When a neutral Ca vacancy defect (Vac(Ca)) in CaLa₂SbN (P4/mmm, no. 123) (30-atom cell, from the pure elements) is calculated with HSE06 (remark: doubtful: it includes the strain energy of another functional's geometry), the E_form is -0.20 eV.
We ran MS1 on Zn substituting for Mn (site 2 of 2) in Rb2Mn3O4 (P-1) (1 in 12) (remark: not the ground state) and found that its net magnetic moment of the simulation cell (spin only) is 55 Bohr magnetons and its largest on-site spin moment is 4.457 Bohr magnetons.
When a Ta-on-La substitution (Ta(La)) (site 1 of 2) in bixbyite La₂O₃ (1 in 16) is calculated with r2SCAN, the net magnetic moment of the simulation cell (spin only) is 1.926 Bohr magnetons and the largest on-site spin moment is 0.041 Bohr magnetons.
When Te substituting for Ge (6-fold site) in CaGe2O5 (Pbam) (1 in 8) is calculated with SOGGA11-X, the computed max. energy gap near EF is 4.790 eV and the computed electronic gap between occupied and empty levels is 4.790 eV.